Simulation summary

Au4V3Nb (I4/mmm) / DFT (LDA) / density of electronic states g(E) within roughly 0.4 eV on either side of the Fermi level 1.278 states/eV per atom
InAlGa2N2As2 (Pm) / vdW-DF-cx / density of electronic states g(E) within roughly 0.4 eV on either side of the Fermi level 0.036 states/eV per atom
TaTiN2 (P-62m) / DFT-HSE06 / density of electronic states g(E) within roughly 0.4 eV on either side of the Fermi level 0.486 states/eV per atom
ZrHf2Sc9 (Immm) / DFT-HSE06 / density of electronic states g(E) within roughly 0.4 eV on either side of the Fermi level 1.246 states/eV per atom
Cd3Co2FeRh3Sc3 (Imm2) / DFT-PBEsol / density of electronic states g(E) within roughly 0.4 eV on either side of the Fermi level 0.898 states/eV per atom / degree of spin polarisation around EF -45.42 % / highest zone-center phonon frequency of the computed cell 243.2 cm-1 / maximum local spin moment 2.543 Bohr magnetons / excess enthalpy over a mechanical mixture of F-43m ScRhFeCd and F-43m ScRhCoCd -8.515 meV atom⁻¹
TaNbMoMn (Imm2) / DFT-r2SCAN / density of electronic states g(E) within roughly 0.4 eV on either side of the Fermi level 0.648 states/eV per atom
Zn4Au5Ag (C2/m) / optB88-vdW / density of electronic states g(E) within roughly 0.4 eV on either side of the Fermi level 0.251 states/eV per atom
Pd6ZrHf2Mg3 (Immm) / DFT-HSE06 / density of electronic states g(E) within roughly 0.4 eV on either side of the Fermi level 0.488 states/eV per atom
Al2Mn4ScLaMg2 (C222) / DFT-r2SCAN / density of electronic states g(E) within roughly 0.4 eV on either side of the Fermi level 0.701 states/eV per atom / degree of spin polarisation around EF -25.56 % / maximum local spin moment 2.214 Bohr magnetons
NiCu (Pmmn) / r2SCAN+rVV10 / density of electronic states g(E) within roughly 0.4 eV on either side of the Fermi level 0.898 states/eV per atom / degree of spin polarisation around EF -61.55 % / maximum local spin moment 0.573 Bohr magnetons
Ga4InMgS8 (F-43m) / MS-PBEl / density of electronic states g(E) within roughly 0.4 eV on either side of the Fermi level 0.194 states/eV per atom
Ga2B4As3N3 (P3m1) / DFT-HSE06 / density of electronic states g(E) within roughly 0.4 eV on either side of the Fermi level 0.109 states/eV per atom
V2TiReS8 (Pmm2) / LAK / density of electronic states g(E) within roughly 0.4 eV on either side of the Fermi level 0.174 states/eV per atom / degree of spin polarisation around EF 52.75 % / maximum local spin moment 0.946 Bohr magnetons
Nb3TiB4 (Cm) / DFT-r2SCAN / density of electronic states g(E) within roughly 0.4 eV on either side of the Fermi level 0.272 states/eV per atom / highest zone-center phonon frequency of the computed cell 657.9 cm-1 / excess enthalpy over a mechanical mixture of Cmcm NbB and Cmcm TiB -14.20 meV atom⁻¹
Pt3MgS8 (R-3m) / r2SCAN+D3(BJ) / density of electronic states g(E) within roughly 0.4 eV on either side of the Fermi level 0.400 states/eV per atom
Zr3HfSeTe7 (Pm) / DFT (LDA) / density of electronic states g(E) within roughly 0.4 eV on either side of the Fermi level 0.305 states/eV per atom
Zn2NiPd3 (P4/mmm) / DFT-PBEsol / density of electronic states g(E) within roughly 0.4 eV on either side of the Fermi level 0.743 states/eV per atom / degree of spin polarisation around EF -42.85 % / highest zone-center phonon frequency of the computed cell 239.3 cm-1 / maximum local spin moment 0.569 Bohr magnetons
Ni6Zr2HfMg3 (Immm) / r2SCAN+rVV10 / density of electronic states g(E) within roughly 0.4 eV on either side of the Fermi level 0.691 states/eV per atom / excess enthalpy over a mechanical mixture of Fm-3m MgZrNi2 and Fm-3m MgHfNi2 0.549 meV atom⁻¹
TiHf5S6 (P-62m) / mBEEF / density of electronic states g(E) within roughly 0.4 eV on either side of the Fermi level 0.128 states/eV per atom / excess enthalpy over a mechanical mixture of P-6m2 TiS and P-6m2 HfS 2.813 meV atom⁻¹
Ga2Ni3Fe3 (Fmmm) / DFT (LDA) / density of electronic states g(E) within roughly 0.4 eV on either side of the Fermi level 1.036 states/eV per atom / degree of spin polarisation around EF -59.04 % / maximum local spin moment 2.473 Bohr magnetons
Ag2LaSi2 (Fmmm) / DFT-HSE06 / density of electronic states g(E) within roughly 0.4 eV on either side of the Fermi level 0.217 states/eV per atom
Ga2AlMo3Sb3 (Fmm2) / DFT (LDA) / density of electronic states g(E) within roughly 0.4 eV on either side of the Fermi level 0.245 states/eV per atom
ScMn2Si2 (I4/mmm) / DFT-r2SCAN / density of electronic states g(E) within roughly 0.4 eV on either side of the Fermi level 0.532 states/eV per atom / degree of spin polarisation around EF -17.47 % / maximum local spin moment 2.434 Bohr magnetons
Sn4HgCd3S4 (Cm) / DFT-PBEsol (remark: doubtful: the cells may differ in a second way, such as a distortion that only some of them made, so their differences needn't come from the stated change) / density of electronic states g(E) within roughly 0.4 eV on either side of the Fermi level 0.233 states/eV per atom
Sc6Bi2SbS3 (C2/m) / LDA (VWN) / density of electronic states g(E) within roughly 0.4 eV on either side of the Fermi level 0.521 states/eV per atom
Co2RhTi (P4/mmm) / DFT-PBEsol / density of electronic states g(E) within roughly 0.4 eV on either side of the Fermi level 1.283 states/eV per atom
Mo3Si4C7 (R3m) / DFT-HSE06 / density of electronic states g(E) within roughly 0.4 eV on either side of the Fermi level 0.251 states/eV per atom
YNiAl2 (P4/mmm) / WC / density of electronic states g(E) within roughly 0.4 eV on either side of the Fermi level 0.655 states/eV per atom
Ga3InPSb3 (R3m) / DFT (LDA) / density of electronic states g(E) within roughly 0.4 eV on either side of the Fermi level 0.061 states/eV per atom
Mo2ReS5Te (Cm) / HSE06+D3(BJ) / density of electronic states g(E) within roughly 0.4 eV on either side of the Fermi level 0.341 states/eV per atom / highest zone-center phonon frequency of the computed cell 437.2 cm-1
Sr4Rh4PbSi3 (I4mm) / DFT-PBEsol / density of electronic states g(E) within roughly 0.4 eV on either side of the Fermi level 0.549 states/eV per atom / shear modulus (VRH average) 26.68 GPa / Hill-averaged Young's modulus 63.57 GPa / elastic modulus C11 153.1 GPa / elastic modulus C12 19.65 GPa / elastic modulus C13 24.90 GPa
ScPt2Zn3 (Cmmm) / r2SCAN+SOC / density of electronic states g(E) within roughly 0.4 eV on either side of the Fermi level 0.484 states/eV per atom